Calculated properties

zincblende AlN with 16.7% Lu cation substitution, no applied stress, one SQS realization with cell contents Al₄₀Lu₈N₄₈ by HSE06 on r2SCAN+rVV10 geometries (remark: this method missed its lab check) -> calculated band gap (counting any defect levels) 4.2 eV